[r2SCAN meta-GGA] amorphous In-Ga oxide (In:Ga = 2:1), O atom (bonded to 2 In and 1 Ga; 2.45 Å from the defect) at an O vacancy holding two H (charge +2; as one H on metal and a hydroxyl; the missing O was bonded to 4 In; nearest metals In at 2.1 Å, In at 2.2 Å, In at 2.5 Å, In at 2.6 Å and Ga at 3.6 Å) (remark: not checked against measurements; a learned potential made the glass; without the cell's charged background, about 0.2 eV higher per unit of positive charge; with the core hole its sign may differ): initial-state oxygen 1s core-electron binding energy minus its mean value in the film without defects = 0.05 eV, initial-state ΔBE(O 1s) vs. the same atom without the defect = 0.15 eV
[DD-RSH-CAM] InAlP2 (P-4m2), Ti on Al's site (remark: this method missed its lab check on levels): PL FWHM (300 K, hole capture, initial charge -1) = 0.24 eV
[r2SCAN meta-GGA] Sc-site Cu at the commensurate Al3Sc(111)/TaN(0001) heterointerface, with TaN in the WC structure type and N-terminated, substituting on the most open Sc site, one solute atom per 0.87 nm², matched at 1:4 surface cells, rotated by 0°, TaN strained by -1.6% and -1.6% (remark: not checked against measurements; an idealized interface, with no sites tried inside the TaN): segregation energy from substitutional solution in the Al3Sc bulk (negative when the solute is bound) = -0.42 eV
[r2SCAN-D4/SMD//B3LYP-D4] Si nitride Si-N bond cleavage by H2PO4⁻ (Si(NHSiH3)2(NH2)-NH2 cluster, aqueous phase), 3 additional explicit water molecules, 1 M etchant, associative mechanism (remark: this method missed its lab check; the change with temperature is unreliable; ωB97M-V's Si-N barriers are far below those from measured etch rates): common logarithm of the transition-state theory (TST) rate per bond per second in 1 molar etchant at 80 °C = 6.7, common logarithm of the transition-state theory (TST) rate per bond per second in 1 molar etchant at 160 °C = 6.1
[HSE06 ΔSCF] SiO2 on the polar faces of 4H-SiC, added N atom (bonded to 3 Si at 1.77 to 2.02 Å; 0.3 Å into the amorphous SiO2 from the interface at the Si face (0001) of 4H-SiC) at a C dangling bond (backed by three Si, a C adatom over a second-layer C) with N in place of the C (charge 0; 0.3 Å into the amorphous SiO2 from the interface at the Si face (0001) of 4H-SiC) in a stack (remark: atoms' shifts narrowly missed their lab check; one small model of the interface; atoms move off their sites): N 1s core-electron binding energy (CEBE) from the 4H-SiC VBM, with one-line calibration to experiment = 394.30 eV
[r2SCAN ΔSCF on r2SCAN+rVV10 geometries] Ir(111)-(2×2)-O (θ = 1/4, fcc sites), surface O atom (bonded to Ir, and to Ti of the adsorbate; 0.8 Å above the adsorbate-free surface's top heavy atom) beside intact adsorbed TiBr4, coverage = 0.98/nm2 (remark: its lab check passed, but had no case like this; at best metastable, as a reacted form is lower; a bond of the surface opens): O 1s core-level binding energy relative to EF (calibrated against one experimental peak) = 529.72 eV
[rev-vdW-DF2] the reaction H2* → 2 H* on Si-terminated tetragonal WSi2(112) precovered with 4.8 CH per nm², 1.24 nm² cell (remark: this method missed its lab check on clean surfaces' barriers; the surface itself rearranges): activation energy from the adsorbed reactant = 0.64 eV, activation energy of the reverse reaction from the separately adsorbed products = 1.97 eV, saddle-point energy with respect to the gaseous reactant = 0.55 eV
[HSE06 on r2SCAN geometries] amorphous gallium zinc oxide with an atomic Ga:Zn ratio of 1:1, O atom (bonded to 2 Ga and 2 Zn at 1.90 to 2.06 Å), quenched structure 5, no defects (remark: such values missed their lab check; a learned potential made the glass): ¹⁷O quadrupole coupling constant (C_Q) = -2.56 MHz
[HSE06 hybrid DFT] HZO (Pc), Mg_Hf-Ta_Hf associate, polar orthorhombic phase, Hf and Zr in alternate (001) planes, charge 0, spin 1/2, about C1 symmetry, nucleus: O with 2 Hf at 2.02 to 2.21 Å and 1 Zr at 2.17 Å, 2.62 Å from the atom with the most spin: ¹⁷O Fermi contact term = -11.9 MHz, ¹⁷O dipolar hyperfine coupling T (A∥ = a_iso + 2T) = -10.9 MHz, oxygen-17 quadrupole coupling constant (QCC) = 1.90 MHz, asymmetry parameter η = 0.59, integrated spin magnetization in the atom's Voronoi volume = 0.061 electrons, l = 0 projected spin population in the atom's PAW sphere = 0.002 electrons
[HSE06 hybrid DFT] hexagonal lanthanum oxide, Ge_La-N_O associate, charge +3, spin 1/2, on the O site with 4 La at a mean 2.39 Å, about C1 symmetry, nucleus: N with 1 O at 1.35 Å, 1 Ge at 1.91 Å and 2 La at 2.71 to 2.86 Å, part of the defect and with the most spin: nitrogen-14 hyperfine interaction tensor eigenvalue closest to zero = -3.59 MHz, nitrogen-14 hyperfine interaction tensor eigenvalue with the middle absolute value = -6.51 MHz, A(¹⁴N) principal value (largest in magnitude) = 94.0 MHz, core-polarization correction to the ¹⁴N Fermi-contact hyperfine coupling = -33.1 MHz
[RPBE on r2SCAN geometries] trinickel silicide (Pm-3m), Cd impurity, rich limits from the elemental reference phases or the onset of spontaneous vacancy formation, neglecting secondary compound phases (remark: not checked against measurements): equilibrium Ea for interstitial diffusion from the ground-state site, Ni-rich = 5.59 eV, equilibrium Ea for interstitial diffusion from the ground-state site, Si-rich = 5.03 eV
[BEEF-vdW on rescaled rev-vdW-DF2 geometries] O diffusion into the Ru(10-11) surface, O coverage 4.5 nm⁻² (3 per cell), least strongly bound atom, lowest-energy subsurface site at depth ≤ 2.15 Å → lowest-energy site at depth 2.15–4.3 Å, others stay on the surface (remark: not checked against measurements): overall classical barrier height (ZPE excluded) = 2.53 eV
[r2SCAN+rVV10] one Ge atom adsorbed on bare β-Mo2N-type tetragonal W2N(001) (remark: not checked against measurements; the slab's magnetism may be an artefact; the surface is metastable, as it has a lower form): adsorption energy relative to the free atom (negative = bound) = -5.623 eV
[HSE06 hybrid DFT] MgO (Fm-3m), Li on Mg's site next to N on O's site, charge -1, spin 1/2, about C4v symmetry, nucleus: Mg with 5 O at 2.06 to 2.11 Å and 1 N at 2.14 Å, 2.14 Å from the atom with the most spin (remark: the isotropic part lacks core polarization): ²⁵Mg principal hyperfine coupling constant of smallest magnitude = -8.88 MHz, ²⁵Mg A-tensor eigenvalue ranked second by absolute value = -8.88 MHz, largest-magnitude principal value of the ²⁵Mg hyperfine tensor = -16.1 MHz
[PBEsol on HSE06 geometries] 4H-silicon carbide, point defect Tc_Si, 4H polytype, charge +1, spin 1, on the quasi-cubic site of Si, about C3v symmetry, nucleus: C with 3 Si at 1.90 Å and 1 Tc at 1.99 Å, 1.99 Å from the atom with the most spin: carbon-13 contact hyperfine coupling = -9.54 MHz, dipolar ¹³C hyperfine coupling constant T (A∥ = a_iso + 2T) = -1.01 MHz, integrated spin magnetization in the atom's Voronoi volume = 0.061 electrons
[rev-vdW-DF2] Al(C2H5)2F adspecies on the Al termination of NiAl(100) (remark: this method missed its lab check on binding energies; some starts fell apart, so it may be short-lived): harmonic free energy of adsorption at 10 Pa and 200 °C = -0.69 eV, harmonic free energy of adsorption at 10 Pa and 300 °C = -0.40 eV, harmonic free energy of adsorption at 10 Pa and 400 °C = -0.11 eV
[RPBE//rev-vdW-DF2] Ni(Me-amd) adsorbed on Si-terminated NiSi2(111) precovered with 5.2 CH3 per nm², 1.15 nm² cell, Me-amd: N,N'-dimethylacetamidinate (remark: the same calculation in rev-vdW-DF2 missed its lab check on clean surfaces): energy of formation from Ni(s), CH4(g), NH3(g) and H2(g) = 5.03 eV, adsorption energy relative to that on the clean surface (positive = destabilized) = 1.02 eV
[PBEsol at r2SCAN's lattice] wurtzite GaN (P63mc), Mg on Ga's site next to interstitial F, charge 0, Cs symmetry: F-N bond distance at the defect site = 1.504 angstrom, Mg-F bond distance at the defect site = 1.874 angstrom
[r2SCAN+rVV10] low-density non-crystalline SiO2, reaction Si-O + HCl → Si-Cl + H-O of one molecule with one Si-O bond, lowest of all such bonds tested (remark: barely checked against measurements; the glass is a bond-switching model; probably about 0.2 eV too low, to judge by coupled cluster on molecules; the attacked bond doesn't fully break): E(TS) − E(free molecule) − E(empty glass) = 0.60 eV
[ωB97X-D3(BJ)] gas-phase oxidative addition Ru(CH3)Cp(CO) + CH4 → RuH(CH3)2Cp(CO): first reactant's Hirshfeld charge on ruthenium = 0.32 e, r(C-H) for the reacting bond of reactant 2 = 1.10 angstrom, MBO of the reacting C–H bond in reactant 2 = 1.00, Hirshfeld charge at the C center of the second reactant = -0.17 e
[ωB97X-D3(BJ)] gas-phase ligand exchange Cu(iPr-amd) + BCl3 → CuCl + BCl2N(C(CH3)(NCH(CH3)2))(CH(CH3)2), iPr-amd: N,N'-diisopropylacetamidinate: entropy of reaction at 298 K and 1 bar = -18.2 J/(mol K), ΣZPE(products) − ΣZPE(reactants) = 5.8 kJ mol⁻¹
[r2SCAN+rVV10//rev-vdW-DF2] reaction Hf(NH3)CpCl3* → Hf(NH2)CpCl3* + H* on Hf/N-terminated HfN(100) (remark: the same calculation in rev-vdW-DF2 missed its lab check; an adsorbate's ring lies on the surface, and has nearly left its metal; the barrier may be far too high, as the path may not begin at the reactant's lowest pose): activation energy from the adsorbed reactant = 2.02 eV
[r2SCAN meta-GGA] amorphous indium zinc oxide with an atomic In:Zn ratio of 1:5, Zn atom (bonded to 4 O; to 5 O without the defect; 2.56 Å from the defect) at an O vacancy holding two H (charge 0; as two H on metals; the missing O was bonded to 4 Zn; nearest metals Zn at 1.7 Å, Zn at 2.0 Å, Zn at 2.1 Å, Zn at 2.6 Å and In at 3.1 Å) (remark: such values missed their lab check; a learned potential made the glass): ⁶⁷Zn quadrupolar coupling constant C_Q = -25.4 MHz, electric field gradient asymmetry parameter = 0.69
[DFT (PBEsol)] cobalt monosilicide (P213), randomly located silicon vacancy defects (V_Si), 6.2 per 100 lattice sites, i.e. 12% of the Si sublattice, ferromagnetic initialization (remark: not fully relaxed): site-averaged absolute magnetic moment = 0.07 μB, largest local magnetic moment magnitude = 1.00 μB